Computed values

DFT-PBEsol run on LaFeIrSi₂ [#119] finished: density of states within about 0.2 eV of the Fermi level = 0.553 states/eV per atom, shear modulus (Hill average) = 90.63 GPa, Young's modulus (Hill average) = 225.2 GPa, elastic constant C11 = 272.6 GPa, elastic constant C12 = 109.5 GPa, elastic constant C13 = 93.56 GPa
DFT-r2SCAN run on Ga2AlN2As [Imm2], (100) surface, 6.8 Å film finished: density of states within about 0.2 eV of the Fermi level = 0.052 states/eV per atom
DFT-PBEsol run on CoAg₃Cu₂ [#156] finished: density of states within about 0.2 eV of the Fermi level = 0.567 states/eV per atom, spin polarisation near the Fermi level = -48.70 %, shear modulus (Hill average) = 46.33 GPa, Young's modulus (Hill average) = 125.6 GPa, elastic constant C11 = 230.7 GPa, elastic constant C12 = 119.4 GPa
DFT-r2SCAN run on Sc₂Ag₂Al [#65] finished: density of states within about 0.2 eV of the Fermi level = 0.756 states/eV per atom
DFT (LDA) run on Sc₂AgGa [#123] finished: density of states within about 0.2 eV of the Fermi level = 0.753 states/eV per atom, mean Fermi velocity = 3.127 10⁵ m/s
HISS run on Y₃Rh₂Sn [#123] finished: density of states within about 0.2 eV of the Fermi level = 0.251 states/eV per atom
DFT (LDA) run on Mg₅Pt₃(101) slab [#140], 4.7-Å-thick slab (remark: doubtful) finished: density of states within about 0.2 eV of the Fermi level = 0.361 states/eV per atom
DFT-HSE06 run on RuPtNi₂Al₂(110) slab [#99], 9.9-Å-thick slab finished: density of states within about 0.2 eV of the Fermi level = 0.520 states/eV per atom
HISS run on La₄As₂TeS(110) slab [#74], 9.2-Å-thick slab (remark: doubtful) finished: density of states within about 0.2 eV of the Fermi level = 0.267 states/eV per atom
SOGGA run on MnFe₅Ni₄(110) slab [#99], 6.9-Å-thick slab (remark: doubtful: the run may have ended in a false, metastable or unconverged electronic or spin state) finished: density of states within about 0.2 eV of the Fermi level = 1.139 states/eV per atom, spin polarisation near the Fermi level = -41.81 %
rev-vdW-DF2 run on CrB-type LaGa [Cmcm], (100) surface, 8.9 Å film finished: density of states within about 0.2 eV of the Fermi level = 1.000 states/eV per atom
DFT (LDA) run on rock-salt silver fluoride [#225] finished: density of states within about 0.2 eV of the Fermi level = 0.651 states/eV per atom, mean Fermi velocity = 1.884 10⁵ m/s